DFT results

PBEsol gives a (11$\bar{2}$0)-oriented surface of InAuPd$_2$Sc$_4$ in R$\bar{3}$m (thickness t = 4.7 Å) a density of states within about 0.2 eV of the Fermi energy of 0.931 states/eV per atom.